{"compound": "an O vacancy with added N near the interface of amorphous HfO2 on amorphous SiO2", "system": "0.3 Å into the amorphous HfO2 from interface 1", "method": "HISS", "remark": "one site in one model; a lower structure may be missing; not checked against measurements", "energy gain on capture of a free N atom (positive if bound) without change of the charge state +2 [eV]": 0.98, "binding energy of N relative to a free N atom (positive if bound), Fermi level at the VBM of amorphous HfO2 [eV]": 0.98, "binding energy with respect to atomic N (positive = exothermic binding) at EF = EV + Eg/2 of amorphous HfO2 [eV]": 4.78}
{"compound": "an O vacancy with added N near the interface of amorphous Al2O3 on monolayer MoS2", "system": "1.5 Å into the amorphous Al2O3 from interface 1", "method": "r2SCAN+rVV10", "remark": "one site in one model; not checked against measurements", "energy gain on capture of a free N atom (positive if bound) without change of the charge state 0 [eV]": 5.99}